First-principles data

harmonic transition-state theory on rev-vdW-DF2 gives the reaction SiH3N(CH3)2* → N(CH3)2* + SiH3* on Co/Si-terminated CoSi(100) precovered with 3.2 Me-amd per nm² (1.56 nm² cell, Me-amd: N,N'-dimethylacetamidinate) (remark: this method missed its lab check on clean surfaces' barriers; it may split as it lands; the layer has a lower arrangement that the search missed; only an estimate, as no saddle converged; may be too fast, as any rise to the separated fragments isn't counted) a log10 of the rate constant of the forward reaction in s⁻¹ at 200 °C of -5.2, a log10 of the rate constant of the forward reaction in s⁻¹ at 300 °C of -1.9 and a log10 of the rate constant of the forward reaction in s⁻¹ at 400 °C of 0.4.

harmonic transition-state theory on r²SCAN+rVV10//rev-vdW-DF2 predicts that the reaction Rh(EtCp)(cod)* + O* → Rh(cyclo[C(CHCH3)CHCHCHCH])(cod)* + OH* on Rh(211) (cod: 1,5-cyclooctadiene) (remark: the same calculation in rev-vdW-DF2 missed its lab check on barriers; an adsorbate's ring lies on the surface, and has nearly left its metal; the barrier may be far too high, as the path may not begin at the reactant's lowest pose; the slab's lower magnetic state isn't used) has a log₁₀(k$_{1}$/s⁻¹), forward step, per site with θ = 1 for each adsorbed reactant, T = 200 °C of -1.0, a log₁₀(k$_{1}$/s⁻¹), forward step, per site with θ = 1 for each adsorbed reactant, T = 300 °C of 1.3 and a log₁₀(k$_{1}$/s⁻¹), forward step, per site with θ = 1 for each adsorbed reactant, T = 400 °C of 2.9.

harmonic transition-state theory on r²SCAN+rVV10//rev-vdW-DF2 predicts that CH$_{3}$CH$_{2}$OH* → CH$_{3}$CH$_{2}$O* + H* on Ru(0001) at a DMBD precoverage of 1.3 nm⁻² (1.59 nm² cell, dmbd: 2,3-dimethylbutadiene) (remark: the same calculation in rev-vdW-DF2 missed its lab check on clean surfaces' barriers) has a log10 of the rate constant of the forward reaction in s⁻¹ at 200 °C of 7.3, a log10 of the rate constant of the forward reaction in s⁻¹ at 300 °C of 8.3, a log10 of the rate constant of the forward reaction in s⁻¹ at 400 °C of 9.0 and a log10(k$_{rev}$/s⁻¹) at 300 °C, per site at unit coverages of 1.4.

harmonic transition-state theory on rev-vdW-DF2 predicts that the reaction TaCp2* → Ta(cyclo[CCHCHCHCH])(Cp)* + H* on N-terminated ε-TaN(10-11) (remark: this method missed its lab check on barriers; the barrier may be too low, as DFT didn't follow the whole path; the barrier may be far too high, as the path may not begin at the reactant's lowest pose) has a log10 of the rate constant of the forward reaction in s⁻¹ at 200 °C of 9.7, a log10 of the rate constant of the forward reaction in s⁻¹ at 300 °C of 10.5 and a log10 of the rate constant of the forward reaction in s⁻¹ at 400 °C of 11.1.

harmonic transition-state theory on r²SCAN+rVV10//rev-vdW-DF2 predicts that the reaction SiH4* + F* → SiH3* + HF* on Si-terminated NbSi2(10-12) precovered with 16.3 F per nm² (1.53 nm² cell) (remark: the same calculation in rev-vdW-DF2 missed its lab check on clean surfaces' barriers; the surface itself rearranges; it may split as it lands; the layer rearranges into a higher form than its reference, and a lower one may exist; the layer has a lower arrangement that the search missed; may include a further rebuilding of the surface; only an estimate, as no saddle converged) has a log₁₀(k$_{1}$/s⁻¹), forward step, per site with θ = 1 for each adsorbed reactant, T = 200 °C of -18.2, a log₁₀(k$_{1}$/s⁻¹), forward step, per site with θ = 1 for each adsorbed reactant, T = 300 °C of -12.7 and a log₁₀(k$_{1}$/s⁻¹), forward step, per site with θ = 1 for each adsorbed reactant, T = 400 °C of -8.9.

harmonic transition-state theory on rev-vdW-DF2 predicts that the reaction C2H5* → C2H4* + H* on Ir(100) (remark: this method missed its lab check on barriers) has a log10 of the rate constant of the forward reaction in s⁻¹ at 200 °C of 10.7, a log10 of the rate constant of the forward reaction in s⁻¹ at 300 °C of 10.9, a log10 of the rate constant of the forward reaction in s⁻¹ at 400 °C of 11.1 and a log10(k$_{rev}$/s⁻¹) at 300 °C, per site at unit coverages of 5.5.

harmonic transition-state theory on optB88-vdW//rev-vdW-DF2 predicts that the reaction Si2Cl6* → 2 SiCl3* on Si-terminated tetragonal MoSi2(112) precovered with 3.0 (Cp) per nm² (simulation cell of 1.65 nm² in the surface plane) (remark: the same calculation in rev-vdW-DF2 missed its lab check on clean surfaces' barriers; the surface itself rearranges; the layer rearranges into a higher form than its reference, and a lower one may exist; the search may have missed a lower arrangement of the layer; DFT didn't follow the whole path; may be too fast, as any rise to the separated fragments isn't counted; further bonds break past the saddle) has a log10 of the rate constant of the forward reaction in s⁻¹ at 200 °C of -8.0, a log10 of the rate constant of the forward reaction in s⁻¹ at 300 °C of -4.5, a log10 of the rate constant of the forward reaction in s⁻¹ at 400 °C of -2.1 and a log10 of the reactive sticking probability at 300 °C, assuming no blocking by the layer of -14.4.

harmonic transition-state theory on rev-vdW-DF2 gives the bond-breaking step MoO$_{2}$Br$_{2}$* → MoO$_{2}$Br* + bromine adatom on molybdenum (321) with a preadsorbed CH$_{3}$ density of 7.2 nm⁻² (simulation cell of 1.11 nm² in the surface plane) (remark: this method missed its lab check on clean surfaces' barriers; the layer rearranges into a higher form than its reference, and a lower one may exist; the search may have missed a lower arrangement of the layer; may be too fast, as any rise to the separated fragments isn't counted; further bonds break past the saddle) a log10 of the rate constant of the forward reaction in s⁻¹ at 200 °C of 5.4, a log10 of the rate constant of the forward reaction in s⁻¹ at 300 °C of 6.8, a log10 of the rate constant of the forward reaction in s⁻¹ at 400 °C of 7.7 and a log10 of the reactive sticking probability at 300 °C, assuming no blocking by the layer of 0.0.

harmonic transition-state theory on r²SCAN+rVV10//rev-vdW-DF2 gives the reaction Hf(CH3O)(MeCp)(CH3)* → Hf(CH3O)(CH3)* + (MeCp)* on Hf/N-terminated HfN(100) (remark: the same calculation in rev-vdW-DF2 missed its lab check on barriers) a log10 of the rate constant of the forward reaction in s⁻¹ at 200 °C of -2.6, a log10 of the rate constant of the forward reaction in s⁻¹ at 300 °C of 0.0, a log10 of the rate constant of the forward reaction in s⁻¹ at 400 °C of 1.9 and a log10(k$_{rev}$/s⁻¹) at 300 °C, per site at unit coverages of 4.0.

harmonic transition-state theory on RPBE//rev-vdW-DF2 gives the reaction CH2CH2I* → C2H4* + I* on Pt(111) a log10 of the rate constant of the forward reaction in s⁻¹ at 200 °C of 12.6, a log10 of the rate constant of the forward reaction in s⁻¹ at 300 °C of 12.7, a log10 of the rate constant of the forward reaction in s⁻¹ at 400 °C of 12.8 and a log10(k$_{rev}$/s⁻¹) at 300 °C, per site at unit coverages of 1.1.

harmonic transition-state theory on optB88-vdW//rev-vdW-DF2 gives the reaction AlH(N(CH3)2)* → AlH* + N(CH3)2* on Al/Cu-terminated θ-CuAl2(101) (remark: the same calculation in rev-vdW-DF2 missed its lab check on barriers) a log10 of the rate constant of the forward reaction in s⁻¹ at 200 °C of 3.1, a log10 of the rate constant of the forward reaction in s⁻¹ at 300 °C of 4.9, a log10 of the rate constant of the forward reaction in s⁻¹ at 400 °C of 6.1 and a log10(k$_{rev}$/s⁻¹) at 300 °C, per site at unit coverages of 6.7.

harmonic transition-state theory on optB88-vdW//rev-vdW-DF2 predicts that the decomposition of surface-bound CHNH$_{2}$ to surface-bound NH$_{2}$ and CH on silicon-terminated Mo$_{5}$Si$_{3}$(110) (remark: the same calculation in rev-vdW-DF2 missed its lab check on barriers) has a log10 of the rate constant of the forward reaction in s⁻¹ at 200 °C of 7.0, a log10 of the rate constant of the forward reaction in s⁻¹ at 300 °C of 8.2, a log10 of the rate constant of the forward reaction in s⁻¹ at 400 °C of 9.1 and a log10(k$_{rev}$/s⁻¹) at 300 °C, per site at unit coverages of -2.4.

harmonic transition-state theory on rev-vdW-DF2 gives the reaction NiCp(NO)* → Ni(NO)* + (Cp)* on Al/Ni-terminated NiAl(110) precovered with 10.7 H per nm² (simulation cell of 0.94 nm² in the surface plane) (remark: this method missed its lab check on clean surfaces' barriers; the layer rearranges into a higher form than its reference, and a lower one may exist; the barrier may be too high, as the path starts above the reactants' lowest state; the saddle has no imaginary mode on a rigid slab; may be too fast, as any rise to the separated fragments isn't counted) a log10 of the rate constant of the forward reaction in s⁻¹ at 200 °C of -22.0, a log10 of the rate constant of the forward reaction in s⁻¹ at 300 °C of -15.9 and a log10 of the rate constant of the forward reaction in s⁻¹ at 400 °C of -11.6.

harmonic transition-state theory on optB88-vdW//rev-vdW-DF2 gives N(CH$_{3}$)$_{2}$* → CH$_{3}$NCH$_{2}$* + H* on C-precovered, Al-terminated Al$_{3}$Ti(110) (11.4 C/nm²) (simulation cell of 1.4 nm² in the surface plane) (remark: the same calculation in rev-vdW-DF2 missed its lab check on clean surfaces' barriers; the surface itself rearranges; an adsorbed state may be short-lived; the barrier may be too high, as the path starts above the reactants' lowest state; may include a further rebuilding of the surface) a log10 of the rate constant of the forward reaction in s⁻¹ at 200 °C of 1.7, a log10 of the rate constant of the forward reaction in s⁻¹ at 300 °C of 3.8 and a log10 of the rate constant of the forward reaction in s⁻¹ at 400 °C of 5.2.

harmonic transition-state theory on RPBE//rev-vdW-DF2 predicts that dissociation of adsorbed MoBr$_{4}$ into MoBr$_{3}$* and Br* on Si-terminated Mo$_{3}$Si(110) bearing 3.7 N(CH$_{3}$)$_{2}$ per nm² (simulation cell of 1.35 nm² in the surface plane) (remark: the layer rearranges into a higher form than its reference, and a lower one may exist; the search may have missed a lower arrangement of the layer; may be too fast, as any rise to the separated fragments isn't counted; the reactant is unbound in this method, so this means little) has a log10 of the rate constant of the forward reaction in s⁻¹ at 200 °C of 9.2, a log10 of the rate constant of the forward reaction in s⁻¹ at 300 °C of 9.8 and a log10 of the rate constant of the forward reaction in s⁻¹ at 400 °C of 10.1.

harmonic transition-state theory on rev-vdW-DF2 gives H transfer from CH$_{3}$CH$_{2}$OH* to dmap*, giving Hdmap* and CH$_{3}$CH$_{2}$O*, on Cu(111) (Hdmap: 1-dimethylamino-2-propanol, dmap: 1-dimethylamino-2-propoxide) (remark: this method missed its lab check on barriers) a log₁₀(k$_{1}$/s⁻¹), forward step, per site with θ = 1 for each adsorbed reactant, T = 200 °C of 10.3, a log₁₀(k$_{1}$/s⁻¹), forward step, per site with θ = 1 for each adsorbed reactant, T = 300 °C of 10.6, a log₁₀(k$_{1}$/s⁻¹), forward step, per site with θ = 1 for each adsorbed reactant, T = 400 °C of 10.7 and a log10(k$_{rev}$/s⁻¹) at 300 °C, per site at unit coverages of 12.0.

harmonic transition-state theory on rev-vdW-DF2 predicts that the surface reaction SiClCH2CHCH2_ads → CH2CHCH2_ads + SiCl_ads at the Co/Si-terminated (110) surface of CoSi2 (remark: this method missed its lab check on barriers; the surface itself rearranges) has a log10 of the rate constant of the forward reaction in s⁻¹ at 200 °C of 1.9, a log10 of the rate constant of the forward reaction in s⁻¹ at 300 °C of 3.9 and a log10 of the rate constant of the forward reaction in s⁻¹ at 400 °C of 5.3.

harmonic transition-state theory on r²SCAN+rVV10//rev-vdW-DF2 predicts that the reaction Sc(N(CH3)2)3* → Sc(CH3NCH2)(N(CH3)2)2* + H* on Al/Sc-terminated Al3Sc(111) precovered with 3.4 CH3CH(CH2)CH3 per nm² (simulation cell of 2.03 nm² in the surface plane) (remark: the same calculation in rev-vdW-DF2 missed its lab check on clean surfaces' barriers; may be too fast, as any rise to the separated fragments isn't counted) has a log10 of the rate constant of the forward reaction in s⁻¹ at 200 °C of -2.6, a log10 of the rate constant of the forward reaction in s⁻¹ at 300 °C of -0.5, a log10 of the rate constant of the forward reaction in s⁻¹ at 400 °C of 1.0 and a log10 of the reactive sticking probability at 300 °C, assuming no blocking by the layer of -10.9.

harmonic transition-state theory on RPBE//rev-vdW-DF2 predicts that the reaction Ru(Me-amd)2(CO)2* → Ru(Me-amd)2(CO)* + CO* on Ru/Si-terminated CsCl-type RuSi(110) (Me-amd: N,N'-dimethylacetamidinate) (remark: the barrier may be too low, as DFT didn't follow the whole path; the reactant is unbound in this method, so this means little) has a log10 of the rate constant of the forward reaction in s⁻¹ at 200 °C of 11.8, a log10 of the rate constant of the forward reaction in s⁻¹ at 300 °C of 12.0 and a log10 of the rate constant of the forward reaction in s⁻¹ at 400 °C of 12.0.

harmonic transition-state theory on optB88-vdW//rev-vdW-DF2 predicts that WOF$_{4}$(a) → WOF$_{3}$(a) + F(a) on Si-terminated t-WSi$_{2}$(112) predosed to a coverage of 12.1 O atoms/nm² (simulation cell of 1.24 nm² in the surface plane) (remark: the same calculation in rev-vdW-DF2 missed its lab check on clean surfaces' barriers; the surface itself rearranges; an adsorbed state may be short-lived; it may split as it lands; the barrier may be too high, as the path starts above the reactants' lowest state; the layer rearranges into a higher form than its reference, and a lower one may exist; may include a further rebuilding of the surface; DFT didn't follow the whole path; an earlier saddle may be higher) has a log10 of the rate constant of the forward reaction in s⁻¹ at 200 °C of 0.9, a log10 of the rate constant of the forward reaction in s⁻¹ at 300 °C of 2.9 and a log10 of the rate constant of the forward reaction in s⁻¹ at 400 °C of 4.4.

harmonic transition-state theory on RPBE//rev-vdW-DF2 predicts that bond cleavage in SiBr$_{3}$N(CH$_{3}$)$_{2}$* to yield N(CH$_{3}$)$_{2}$* and SiBr$_{3}$* on the Si-terminated HfSi(210) slab (bulk cell with b < c < a) (remark: the path may rise further; a lower path, on which other bonds change too, may exist; only an estimate, as no saddle converged; the reactant is unbound in this method, so this means little) has a log10 of the rate constant of the forward reaction in s⁻¹ at 200 °C of 2.6, a log10 of the rate constant of the forward reaction in s⁻¹ at 300 °C of 4.1 and a log10 of the rate constant of the forward reaction in s⁻¹ at 400 °C of 5.1.

harmonic transition-state theory on r²SCAN+rVV10//rev-vdW-DF2 predicts that the elementary step SiH$_{2}$I* → SiHI* + H* at the Si/Ti-terminated (0001) surface of Ti$_{5}$Si$_{3}$ (remark: the same calculation in rev-vdW-DF2 missed its lab check on barriers; run without spin, with rev-vdW-DF2's change with spin added; the program warned about an electronic state) has a log10 of the rate constant of the forward reaction in s⁻¹ at 200 °C of 7.9, a log10 of the rate constant of the forward reaction in s⁻¹ at 300 °C of 8.8, a log10 of the rate constant of the forward reaction in s⁻¹ at 400 °C of 9.5 and a log10(k$_{rev}$/s⁻¹) at 300 °C, per site at unit coverages of 1.2.

harmonic transition-state theory on optB88-vdW//rev-vdW-DF2 predicts that the reaction Ti(N(CH3)2)3(Cp)* → Ti(cyclo[CCHCHCHCH])(N(CH3)2)3* + H* on Si-terminated C54-TiSi2(111) (remark: the same calculation in rev-vdW-DF2 missed its lab check on barriers) has a log10 of the rate constant of the forward reaction in s⁻¹ at 200 °C of 1.5, a log10 of the rate constant of the forward reaction in s⁻¹ at 300 °C of 3.5, a log10 of the rate constant of the forward reaction in s⁻¹ at 400 °C of 4.8 and a base-10 logarithm of the reactive sticking coefficient at 300 °C of -5.6.

harmonic transition-state theory on rev-vdW-DF2 gives Al(C5H5)Cl2* → AlCl2* + C5H5* over Al/Ru-terminated RuAl(110) (remark: this method missed its lab check on barriers; an adsorbate's ring lies on the surface, and has nearly left its metal) a log10 of the rate constant of the forward reaction in s⁻¹ at 200 °C of 9.0, a log10 of the rate constant of the forward reaction in s⁻¹ at 300 °C of 9.8 and a log10 of the rate constant of the forward reaction in s⁻¹ at 400 °C of 10.4.